Calculated properties

crystal & case & functional & remark & electron Schottky barrier height with polarization pointing away from the interface [eV] & n-type SBH (polarization into the interface) [eV] & hole barrier Φ_h at the interface with negative bound polarization charge [eV] & hole Schottky barrier height with polarization pointing toward the interface [eV] \\
\hline
short-circuited NiSi2(111)/Al0.67Sc0.33N(0001)/NiSi2(111) capacitor with a wurtzite film and Si-terminated electrodes & 8 cation planes thick, ordered alloy with zigzag chains of the rarer cation, fluorite-type NiSi2 strained to fit the film, abrupt single-domain model & r²SCAN+rVV10 & the same calculation in HSE06 missed its lab check & 1.22 & 1.35 & 2.08 & 1.95 \\